First-principles data

We ran DD-PBE0 on HSE06 geometries on strontium on the aluminum site (Sr_Al) in w-aluminium nitride (charge +1, spin 1, about Cs symmetry, nucleus: Al with 4 N at 1.87 to 1.90 Å, 4.5 Å from the atom with the most spin, mean of 2 alike) and found that its quadrupole coupling constant CQ(²⁷Al) is -2.19 MHz and its integrated spin magnetization in the atom's Voronoi volume is 0.005 electrons.

When sulfur on the oxygen site (S_O) in α-aluminum(III) oxide (charge +1, spin 1/2, about C2 symmetry, nucleus: Al with 5 O at 1.77 to 2.09 Å and 1 S at 2.28 Å, 2.28 Å from the atom with the most spin, mean of 2 alike) is calculated with DFT-HSE06 (remark: this charge is never the stable one), the quadrupole coupling constant CQ(²⁷Al) is -7.31 MHz, the quadrupolar asymmetry parameter ηQ is 0.84, the integrated spin magnetization in the atom's Voronoi volume is 0.016 electrons, the site-projected net spin of p character (PAW sphere) is 0.003 electrons and the d-orbital spin population in the atom's PAW sphere is 0.003 electrons.